Computed values

| Formula | Space group | Case | Functional | Remark | Result |
|---|---|---|---|---|---|
| SnO2 (tetragonal, P42/mnm) with 2.08% W occupancy of the Sn site (5.7×10²⁰ cm⁻³) | - | periodically repeated neutral dopants, lattice constants fixed at the undoped r2SCAN values, no SOC | TASK on r2SCAN geometries | not checked against measurements; dopant states pin the Fermi level, so the carrier count is an estimate | calculated average energy above Ev of the dopant-induced gap band in the majority-spin channel 1.77 eV; calculated minimum energy E_min of the impurity-derived majority-spin gap states (vs. VBM) 1.76 eV; calculated upper edge of the majority-spin impurity band in the gap, measured from the valence band maximum 1.77 eV; majority-spin in-gap impurity band (IB) filling factor 100 %; dopant (W) contribution to the spin-majority defect band in the gap 71 %; combined contribution of the sites adjacent to the W dopant to the spin-majority defect band in the gap 9 % |
| baddeleyite-type HfO2 | - | C–C defect pair (CO–CO), charge state 0, at two O sites coordinated by 4 Hf at 2.14–2.25 Å and 3 Hf at 2.04–2.14 Å, respectively | r²SCAN | - | ⟨q_Bader⟩ over 2 Hf atoms at 3.1 Å from the defect centre 2.61 e; ⟨q_Bader⟩ over 2 O atoms at 3.2 Å from the defect centre -1.29 e; partial charge q from Bader analysis of one O atom 3.3 Å away from the defect center, the lower in signed value of 2 types there -1.36 e; Bader charge of one O atom 3.3 Å from the defect center (higher value of the 2 types at that distance) -1.30 e; q_Bader(O) for one atom 3.5 Å from the defect center -1.29 e; q_Bader(O) for one atom 4.0 Å from the defect center -1.35 e |
| nitrogen at the coincidence-lattice interface between Ru(0001) and the Ta-terminated (0001) face of WC-type TaN | - | 1 solute per 1.01 nm², 16:13 surface unit cell match, twist angle 13.9°, TaN strain 2.2% and 2.2% | r²SCAN | not checked against measurements; an idealized interface, with no sites tried inside the TaN; the host has moments that may be an artifact; the conductor would break within itself first | ΔEFS of an interstitial solute, bulk Ru site to TaN fracture surface (negative if bound) -4.85 eV |
| rocksalt YS | - | at the r2SCAN equilibrium geometry | GGA-PBEsol | - | ballistic conductance per unit area across the (001) plane 0.698 ×10¹⁵ S/m²; ballistic conductance per unit area across the (110) plane 0.762 ×10¹⁵ S/m²; ballistic conductance per unit area across the (111) plane 0.785 ×10¹⁵ S/m² |
| Co(iPr-dad) adsorbed on Si-terminated CoSi2(111) | - | iPr-dad: 1,4-diisopropyl-1,4-diazabutadiene | optB88-vdW//rev-vdW-DF2 | the same calculation in rev-vdW-DF2 missed its lab check | formation energy w.r.t. Co(s) + CH4(g) + NH3(g) + H2(g) 5.27 eV |
| clean TiN (100) facet | - | RuO4 adsorbed on a full inhibitor layer of butanal (bound by butanal → C4H7O* + ½ H2; 5.6 per nm²), in-plane cell area 1.78 nm² | r2SCAN+rVV10 | the adsorbed precursor is ionized, so this holds only at about one per cell | shortest O–H distance between the molecule and an inhibitor (O in the molecule, H in the inhibitor) 2.41 Å; vertical position of the precursor's Ru atom relative to the topmost non-hydrogen atom of the unperturbed layer, positive above -0.5 Å; sum of the Bader net atomic charges over the adsorbed molecule -0.58 e |
| amorphous InGaZnO_x (In/Ga/Zn molar ratio 4/2/3) | - | Zn atom (bonded to 5 O; 3.90 Å from the defect) at interstitial H (charge -1; as H on metal; nearest metals Zn at 1.7 Å, Zn at 1.8 Å, In at 2.4 Å, In at 3.2 Å and Ga at 3.2 Å) | r²SCAN | such values missed their lab check; a learned potential made the glass; usually not the lowest form at this charge; includes a lasting rearrangement of the glass | electric quadrupole interaction constant C_Q(⁶⁷Zn) 35.8 MHz; EFG tensor asymmetry 0.29 |
| nitrided SiO2/4H-SiC(11-20) | - | N atom (bonded to 3 Si at 1.76 to 1.78 Å; 1.8 Å from the defect's centre; 0.9 Å into the 4H-SiC from the interface) at a Si dangling bond (backed by two C and one N) (charge 0; spin moment 1 μB; 0.7 Å into the 4H-SiC from the interface) in a stack | HSE | one small model of the interface | q_N (IAO, ground state) -1.06 e |
| gaseous FeBr(CO)3⁺ | - | quintet, cation of: bromotricarbonyliron | PBE0-D3(BJ)//ωB97X-D3(BJ) | - | E(triplet) − E(quintet) 0.31 eV |
| clean W(110) surface | - | reaction Mo(CO)6 → Mo(CO)5* + CO* at a full inhibitor layer of methanethiol (bound by MeSH → CH3S* + ½ H2; 8.1 per nm²), 1.48 nm² slab cell, gas phase at 10 Pa | transition-state theory on r2SCAN+rVV10 | not checked against measurements; a higher saddle may lie on the way; from a constrained structure, not a true saddle; other bonds change too; the inhibitors move aside, over an unknown barrier; the product can fall back, so it assumes a further step that takes 1 s; the top may be a constrained point on the way into the layer; with estimated vibrations | log₁₀ of the net reaction rate per surface site (s⁻¹) at 150 °C, side reactions ignored -34.4; log₁₀ of the net reaction rate per surface site (s⁻¹) at 250 °C, side reactions ignored -28.6; log₁₀ of the net reaction rate per surface site (s⁻¹) at 350 °C, side reactions ignored -26.2 |
| bare C54-TiSi2(001) | - | C atom (bonded to H and 2 C, and to Ti of the surface; one of 2 alike) of intact adsorbed thiophene, coverage 0.64 per nm² | r2SCAN ΔSCF on r2SCAN+rVV10 geometries | not checked against measurements; the thin slab distorts; the surface is metastable, as it has a lower form | core-level C 1s binding-energy shift (relative to C bonded to H and 2 C in gaseous thiophene, after adding the adsorbate-free surface's work function) -2.37 eV; initial-state part of the C 1s shift (relative to C bonded to H and 2 C in gaseous thiophene, after adding the adsorbate-free surface's work function) 0.81 eV; final-state (screening) part of the C 1s shift (relative to C bonded to H and 2 C in gaseous thiophene, after adding the adsorbate-free surface's work function) -3.18 eV |
| alpha-Al2O3 | - | Zr substitutional on Al (ZrAl), lowest-energy configuration for each charge state | r²SCAN | not checked against measurements | V_rel (q = +1, EF = VBM) 10.6 Å^3; relaxation volume in charge state +1 with the Fermi level at the conduction band minimum 18.5 Å^3; formation energy shift per percent of tensile biaxial (001) strain, q = +1, at EF = EV -229 meV/%; slope of defect formation energy vs. tensile strain, uniaxial stress along [100], charge +1, Fermi level at the valence band edge -81 meV/% |
| a regular O atom near the interface of amorphous Al2O3 on amorphous In3GaZn2O8 | - | 6.7 Å into the amorphous In3GaZn2O8 from interface 2, total charge +1, reaction: O-H → H on another O, sought towards the channel's middle | HISS + transition-state theory with a kT/h prefactor | one path at one site in one model; not checked against measurements | log10 of the reverse-reaction rate per second with zero-point vibrational energy correction, 125 °C 10.7; log10 of the reverse-reaction rate per second with zero-point vibrational energy correction, 400 °C 11.9 |
| gaseous PH(OMe) | - | name: hydrido(methoxo)phosphorus | ωB97M-V without VV10//ωB97X-D3(BJ) | - | total dipole moment 1.19 D |
| 4H-SiC (P63mc) with N on 1.56% of the Si sites (7.6×10²⁰ cm⁻³) | - | periodic array of neutral dopants, site beside 4 C (quasi-cubic), at the undoped r2SCAN lattice, third-lowest competing form, site symmetry 3m | r²SCAN | not checked against measurements | energy relative to the preferred form with site symmetry m 0.45 eV; mean N nearest-neighbour bond length 1.770 Å; min. NN distance of N 1.716 Å; maximum N–ligand bond length 1.788 Å; N offset from the regular lattice position 0.03 Å; supercell magnetic moment per dopant atom 0.70 μ_B |
| gas-phase reaction SiCl3(NEt2) → SiCl3 + NEt2 | - | - | a collision-limit estimate on r2SCAN-D4//PBE0-D3(BJ) | not checked against measurements | log10 of the upper-bound first-order rate constant (s⁻¹) in the high-pressure limit at 200 °C -20.6; log10 of the upper-bound first-order rate constant (s⁻¹) in the high-pressure limit at 300 °C -13.5; log10 of the upper-bound first-order rate constant (s⁻¹) in the high-pressure limit at 400 °C -8.6 |
| aqueous reaction Si(OH)3(C≡CH) + H2O → C2H2 + Si(OH)4 | - | 1 mol dm⁻³ in pure water, undissociated forms, no explicit solvent | DLPNO-CCSD(T)/CBS//B3LYP-D4 plus ωB97M-V/SMD solvation | checked against only a few measurements | free-energy change ΔG from reactants to products at 25 °C -66.9 kJ mol⁻¹ |
| the gas-phase dissociative ionization e⁻ + SiCpH → SiH⁺ + Cp + 2 e⁻ | - | - | ωB97M-V//ωB97X-D3(BJ) | not checked against measurements | Eth (thermochemical, 0 K) 10.86 eV |
| orthorhombic Hf0.5Zr0.5O2 between W(001) electrodes with 6.0 more O per nm² | - | O atom (bonded to 1 W at 1.85 Å and 1 Hf at 1.95 Å with an angle of 127°; 2.7 Å from the defect's centre; 1.5 Å into the orthorhombic Hf0.5Zr0.5O2 from the electrode's outer plane that the polarization points away from) at F on O's site (1.9 Å into the orthorhombic Hf0.5Zr0.5O2 from the electrode's outer plane that the polarization points away from) in a stack | PBEsol ΔSCF on r2SCAN geometries | atoms' shifts narrowly missed their lab check; one small model of the interface; the stack has a lower, rebuilt form; the shift's zero is unsure by a few tenths of an eV | core-level O 1s binding-energy shift (relative to the mean line 3 to 5.5 Å from the metal in the orthorhombic Hf0.5Zr0.5O2 without the defect) -0.37 eV; initial-state part of the O 1s shift (relative to the mean line 3 to 5.5 Å from the metal in the orthorhombic Hf0.5Zr0.5O2 without the defect) 0.20 eV; final-state (screening) part of the O 1s shift (relative to the mean line 3 to 5.5 Å from the metal in the orthorhombic Hf0.5Zr0.5O2 without the defect) -0.57 eV |
| diamond cubic Si | Fd-3m | Au on Si's site next to C on Si's site, net spin 1 μB at charge 0 and 2 μB at charge -1 | HISS | the spin is unsure; such barriers missed their lab check, and real ones can be far lower | classical barrier to electron trapping by the defect in charge state 0, from configuration-coordinate curves 0.55 eV; Marcus barrier height for electron trapping at the defect with charge 0 0.58 eV; non-radiative hole-capture barrier by Marcus theory, starting from charge state -1 0.66 eV |
| dissociative (e,2e) reaction of gas-phase SiHFBr leading to neutral SiHBr and the F⁺ ion | - | - | CCSD(T)//ωB97X-D3(BJ) | not checked against measurements | Eth (thermochemical, 0 K) 22.38 eV |
| amorphous InGaZnO_x (In/Ga/Zn molar ratio 2/2/1) | - | O atom (neighbours Zn at 1.91 Å (which has 4 O), In at 2.14 Å (6 O), In at 2.18 Å (5 O), In at 2.25 Å (6 O)), melt-quench model no. 1, without defects, 1 eV smearing, energy calibration from the experimental ZnO peak position | r2SCAN with half a core hole | not checked against measurements; a learned potential made the glass | oxygen K-edge photoabsorption cross section at peak 1 of 3 0.82 Mb; cross section at the 2nd of 3 maxima in the O K-edge NEXAFS 1.15 Mb; O K-edge XAS peak height (absolute cross section, 3rd of 3 peaks) 0.47 Mb |
| CCHC adsorbed on Rh(111) precovered with 4.0 N per nm² | - | 1.01 nm² cell | rev-vdW-DF2 | - | minimum adsorbate–surface C–Rh distance 1.94 Å; r_max(C–C), adsorbate-internal bonds 1.45 Å; r(C–H) within the adsorbate 1.09 Å |
| a 6-atom Ta cluster on Al(111) | - | lowest form found, unreacted with the surface | r2SCAN+rVV10 | this method missed its lab check; a larger cell may hold a lower, longer shape; rests on an intact structure that is metastable against reacting with the surface | per-atom dissociation energy of the supported cluster into isolated adatoms 2.07 eV; dissociation energy for loss of one atom as an isolated adatom 2.49 eV; excess energy per atom relative to the bulk metal 1.94 eV; mean adsorption energy per atom relative to free atoms (positive = exothermic) 6.37 eV; binding energy relative to separate adsorbed clusters of 3 and 3 atoms (positive if bound) 1.49 eV |